Calculated properties

1. ordered Hf$_{0.5}$Zr$_{0.5}$N (Pmma, #51), chlorine incorporated on the nitrogen sublattice (Cl$_\text{N}$) (next to 4 Hf and 2 Zr), substituted fraction x = 1/16: MACE-MPA-0 (machine-learned potential) substitution energy 3.8 eV